Computed values

HSE06 on r2SCAN geometries gives 3C-SiC (F-43m) containing 1.8×10²¹ cm⁻³ of substitutional P_C (3.7% of the C sublattice) (periodic dopants in the neutral charge state, lattice vectors of the r2SCAN-relaxed undoped host, spin-orbit effects omitted) (remark: not checked against measurements) a Fermi level above the conduction band edge (undoped host with as many electrons in jellium) of 0.745 eV.

TASK on r2SCAN geometries predicts that Te-doped 3C-SiC (F-43m, 7.6×10²⁰ cm⁻³, 1.56% of Si sites substituted) (periodic dopants in the neutral charge state, lattice vectors of the r2SCAN-relaxed undoped host, spin-orbit effects omitted) (remark: not checked against measurements) has a Fermi level above the conduction band edge (undoped host with as many electrons in rigid bands) of 0.688 eV and a density of states at the Fermi level (undoped host with as many electrons in rigid bands) of 3.7e+21 per eV per cm³.

HSE06 on r2SCAN geometries gives N-doped 3C-SiC (F-43m, 7.6×10²⁰ cm⁻³, 1.56% of C sites substituted) (periodic dopants in the neutral charge state, lattice vectors of the r2SCAN-relaxed undoped host, spin-orbit effects omitted) (remark: not checked against measurements) a Fermi level above the conduction band edge (undoped host with as many electrons in jellium) of 0.436 eV.

r2SCAN gives SnO2 (P42/mnm) heavily doped with Cl to 1.1×10²¹ cm⁻³ (2.08% substitution of O) (neutral dopants in a periodic supercell, undoped r2SCAN lattice parameters, C2v site symmetry, without SOC) (remark: not checked against measurements; another form is close in energy, and other methods may prefer it) a Fermi level above the conduction band edge (undoped host with as many electrons in rigid bands) of 1.293 eV and a density of states at the Fermi level (undoped host with as many electrons in rigid bands) of 1.8e+21 per eV per cm³.

r2SCAN predicts that InGaZnO4 (R3m) with [Zr_Ga] = 7.7×10²⁰ cm⁻³ (6.25% of all Ga sites) (Ga/Zn layer-ordered crystal, periodic neutral dopants, pristine r2SCAN cell, no SOC) (remark: not checked against measurements) has a Fermi level above the conduction band edge of 0.970 eV.

TASK on r2SCAN geometries predicts that C2/m β-Ga2O3 with 1.67% Ta substitution on the Ga sublattice (6.3×10²⁰ dopants/cm³) (dopants: neutral and periodic, site neighbors: 6 O, lattice: undoped r2SCAN, SOC: off) (remark: not checked against measurements) has a Fermi level above the conduction band edge of 0.752 eV.

TASK on r2SCAN geometries predicts that selenium-doped P6₃mc GaN with 2.08% substitution on the nitrogen sublattice (9.2×10²⁰ dopant atoms/cm³) (periodic dopants in the neutral charge state, lattice vectors of the r2SCAN-relaxed undoped host, spin-orbit effects omitted) (remark: not checked against measurements) has a Fermi level above the conduction band edge (undoped host with as many electrons in rigid bands) of 1.155 eV and a density of states at the Fermi level (undoped host with as many electrons in rigid bands) of 1.6e+21 per eV per cm³.

LAK on r2SCAN geometries gives Bi-doped 3C-SiC (F-43m, 7.6×10²⁰ cm⁻³, 1.56% of C sites substituted) (periodic dopants in the neutral charge state, lattice vectors of the r2SCAN-relaxed undoped host, spin-orbit effects omitted) (remark: not checked against measurements) a Fermi level above the conduction band edge (undoped host with as many electrons in rigid bands) of 0.410 eV and a density of states at the Fermi level (undoped host with as many electrons in rigid bands) of 3e+21 per eV per cm³.

r2SCAN predicts that C2/m β-Ga2O3 with 2.5% Sn substitution on the Ga sublattice (9.5×10²⁰ dopants/cm³) (dopants: neutral and periodic, site neighbors: 6 O, lattice: undoped r2SCAN, SOC: off) (remark: not checked against measurements) has a Fermi level above the conduction band edge (undoped host with as many electrons in jellium) of 1.046 eV.

r2SCAN gives C2/m β-Ga2O3 with 2.5% Hf substitution on the Ga sublattice (9.5×10²⁰ dopants/cm³) (dopants: neutral and periodic, site neighbors: 6 O, lattice: undoped r2SCAN, SOC: off) (remark: not checked against measurements) a Fermi level above the conduction band edge (undoped host with as many electrons in rigid bands) of 1.043 eV and a density of states at the Fermi level (undoped host with as many electrons in rigid bands) of 1.7e+21 per eV per cm³.

LAK on r2SCAN geometries gives Ge (Fd-3m) with Sb on 0.781% of the Ge sites (3.4×10²⁰ cm⁻³) (periodic array of neutral dopants, at the undoped r2SCAN lattice, no spin-orbit coupling, conduction band edge taken at L) (remark: not checked against measurements; the sampled k-points may miss some valleys) a Fermi level above the conduction band edge (undoped host with as many electrons in jellium) of 0.271 eV.

TASK on r2SCAN geometries predicts that Se-substituted InP (F-43m, 3.12% Se occupancy on the P site, 6.1×10²⁰ cm⁻³) (neutral dopant repeated periodically, cell clamped at the dopant-free r2SCAN+rVV10 lattice, SO coupling ignored) (remark: not checked against measurements; the sampled k-points may miss some valleys) has a Fermi level above the conduction band edge of 0.765 eV.